DFT results

crystal  space group  system  theory  result
ordered BaZr0.5Hf0.5O3  #123  point defect V_O⁰ (next to 2 Hf), 30-atom supercell, referenced to the pure elements  MACE-MPA-0 (machine-learned potential)  ΔEf 6.41 eV
ordered Ga0.6Al0.4P0.6As0.4  #8  point defect Si_Ga (next to 4 As), 1 out of 9  PET-MAD-S 1.6 (machine-learned potential)  substitution energy E_sub 0.74 eV